First-principles data

rhombohedral Sc8ZrP6 [R-3], pressure: 1.5 GPa / OFR2 / DOS within ~0.4 eV of EF 0.463 states/eV per atom
hexagonal MnB2 [P6/mmm], uniaxially strained by -1.2% along [0001] / HSE / magnetic moment 0.00 Bohr magnetons per atom [experimental value: unstrained MnB2 (AlB2 type, P6/mmm): saturation moment per atom = 0.0833 μB (bulk magnetic measurements)]
LuCu2O4 [I41/a] / GGA-PBEsol / magnetic moment 0.12 Bohr magnetons per atom
CrFe5Al4 [P4/mmm] / LDA / magnetic moment 0.13 Bohr magnetons per atom
tetragonal CrNbF6 [P4/mmm], ferromagnetic order / GGA-PBEsol / enthalpy of formation -2.63 eV atom⁻¹
monoclinic AuSeO3 [P2_1/m] / r²SCAN / DOS within ~0.4 eV of EF 0.341 states/eV per atom
tetragonal BeNaAgSiSe4 [I-4], I-4-ordered, unlike-pair fraction 33% / HSE / volume per atom 23.3 Å3/atom
monoclinic Cu2ZnGeS2Te2 [C2], +1.2% biaxial strain parallel to (001) / LDA (remark: doubtful: the gap is so narrow that the bands may be crossed or inverted) / calculated minimum vertical band gap 0.057 eV